wurtzite BeTe, at p = 4 GPa
functional: DFT-PBEsol
calculated E_g: 1.88 eV
expt.: BeTe (F-43m) at ambient pressure: band gap = 2.8 eV (indirect)

Zr3PbO8 (space group I-42m)
functional: HISS+SOC
calculated E_g: 4.31 eV

NaMgAsO4 (space group No. 82), at p = 20 GPa
functional: hybrid DFT (HSE06)
calculated E_g: 6.33 eV

ZrSi2C3 (space group P3m1)
functional: HISS
calculated E_g: 1.65 eV

W7Ge (space group No. 200), same cell size and shape as V7Ge
functional: r²SCAN+SOC
calculated E_g: 0.00 eV

BeCdGe2Sb4 (space group I-4)
functional: AK13
calculated E_g: 0.39 eV

BeO (space group P42/mnm)
functional: GW (G0W0@HSE06)
calculated E_g: 10.59 eV
expt.: BeO (P63mc): band gap = 10.6 eV

Ti2HfGa5 (space group No. 107), same cell size and shape as Sc2HfGa5
functional: hybrid DFT (HSE06)
calculated E_g: 0.00 eV

Ba2Au2In (space group No. 71)
functional: hybrid DFT (HSE06)
calculated E_g: 0.00 eV

delafossite YCuO2 (space group R-3m), +2% biaxial strain in the (11-20) plane
functional: DD-RSH-CAM+SOC
calculated E_g: 4.95 eV
expt.: unstrained YCuO2 (phase not stated): optical gap = 3.5 eV

MgZnGe2O6 (space group No. 146)
functional: HSE06@PBE
calculated E_g: 4.87 eV

CaAgIn (space group No. 139)
functional: hybrid DFT (HSE06)
calculated E_g: 0.00 eV

InAlGa2As2Sb2 (space group No. 6)
functional: r²SCAN0
calculated E_g: 1.57 eV

Ta4GeSiN2 (space group No. 187)
functional: HISS+SOC
calculated E_g: 0.00 eV

Se (space group C2221)
functional: r²SCAN+D3(BJ)
calculated E_g: 1.56 eV
expt.: Se (grey (trigonal), P3121): band gap = 1.8 eV

Ga2Te3 (space group No. 109)
functional: r²SCAN+D3(BJ)
calculated E_g: 1.31 eV
expt.: Ga2Te3 (defect zincblende, F-43m): band gap = 1.35 eV

NiSiGe (space group No. 216)
functional: HISS
calculated E_g: 0.00 eV

RbHg2InSe4 (space group No. 23), same cell size and shape as CsHg2InSe4
functional: DFT-PBEsol
calculated E_g: 1.49 eV

AgCu2AlS4 (space group No. 121)
functional: DFT-PBEsol
calculated E_g: 0.00 eV

orthorhombic tridymite (SiO2) (space group No. 20), uniaxial strain ε = -1% along [001]
functional: hybrid DFT (HSE06)
calculated E_g: 7.43 eV
expt.: unstrained SiO2 (quartz, P3121): band gap = 9.0 eV (approximate)

Ga2TaBiO8 (space group No. 65)
functional: LC-ωPBE
calculated E_g: 7.13 eV

ZrZnSi (space group No. 187)
functional: hybrid DFT (HSE06)
calculated E_g: 0.00 eV

BaAuIn5 (space group P4/mmm)
functional: DFT-PBEsol
calculated E_g: 0.00 eV

BaSrSTe (space group R3m)
functional: DFT-PBEsol
calculated E_g: 1.43 eV